r²SCAN+SOC run on TaNb2 [Cmmm], (010) surface, 13.9 Å film finished: work function = 4.70 eV
GGA-PBEsol run on MoFePt14 [P4/mmm], neutral Mo-on-Pt antisite (site 3 of 5), 32-atom cell (remark: doubtful) finished: net spin moment of the cell = 8.73 μB